Computed values

DFT-LDA gives trigonal PbSi5C3Ge3 in #156 (at 8 GPa) (remark: doubtful) a density of states within about 0.4 eV of the Fermi level of 0.270 states/eV per atom.
MS2 predicts that orthorhombic Mg14ZrSn in #38 has a density of states within about 0.4 eV of the Fermi level of 0.482 states/eV per atom.
r2SCAN meta-GGA predicts that Nb4AlC3 MAX phase (+1.5% axial strain in the [1-100] direction) has a density of states within about 0.4 eV of the Fermi level of 0.279 states/eV per atom.
DFT (PBEsol) predicts that zeta-Fe2N-type tungsten semicarbide (+0.8% axial strain in the [001] direction) has a density of states within about 0.4 eV of the Fermi level of 0.473 states/eV per atom, an energy relative to the unstrained cell of 0.949 meV/atom and a uniaxial stress, positive in tension of 3.374 GPa.
DFT (PBEsol) gives Mn3FeNi12 in P4/mmm a density of states within about 0.4 eV of the Fermi level of 0.940 states/eV per atom, a spin polarisation near the Fermi level of 6.12 % and a largest spin moment on one atom of 2.946 μB.
DFT (PBEsol) predicts that Fe13Mn3 in P4/mmm (+1.5% biaxial strain in the (001) plane) has a density of states within about 0.4 eV of the Fermi level of 1.119 states/eV per atom, a spin polarisation near the Fermi level of 41.54 %, a largest spin moment on one atom of 2.236 μB, an energy relative to the unstrained cell of 4.460 meV/atom and a mean in-plane stress, positive in tension of 4.546 GPa.
DFT (PBEsol) predicts that monoclinic Pt2Bi3As in #4 has a density of states within about 0.4 eV of the Fermi level of 0.335 states/eV per atom.
DFT (PBE) gives monoclinic TiTaSi2 in #6 (at 7.5 GPa) a density of states within about 0.4 eV of the Fermi level of 0.525 states/eV per atom.
DFT (PBEsol) predicts that Li3Ti8O16 in P-4m2 (+3% uniaxial strain along [001], other dimensions held) has a density of states within about 0.4 eV of the Fermi level of 0.293 states/eV per atom, an energy relative to the unstrained cell of 5.388 meV/atom and a uniaxial stress, positive in tension of 5.665 GPa.
DFT (PBE) gives IrCo2 in P3m1 a density of states within about 0.4 eV of the Fermi level of 1.159 states/eV per atom and a largest spin moment on one atom of 1.718 μB.
DFT (PBE) gives VNb5N6 in P-6m2 (-1% biaxial strain in the (11-20) plane) a density of states within about 0.4 eV of the Fermi level of 0.279 states/eV per atom, an energy relative to the unstrained cell of 4.433 meV/atom and a mean in-plane stress, positive in tension of -6.666 GPa.
DFT (PBE) gives hexagonal W5Ge3 in #193 (in the Ta5Ge3 lattice) a density of states within about 0.4 eV of the Fermi level of 0.791 states/eV per atom.